Calculated properties

Ca2ZrGeO6 (Amm2) | MACE-MPA-0 (machine-learned potential) (remark: doubtful: it relaxed to a cell whose proportions differ from the given one's by over 8%) | heat of formation: -2.81 eV atom⁻¹
Ni2Zn2PAs (P4mm) | SevenNet-l3i5 (machine-learned potential) | heat of formation: -0.11 eV atom⁻¹
MgCuSe2 (Pmn21) | DFT-PBEsol | heat of formation: -0.57 eV atom⁻¹
Hf2IrAgSn2 (R3m) | SCAN (remark: doubtful: it includes the strain energy of another functional's geometry) | heat of formation: -0.65 eV atom⁻¹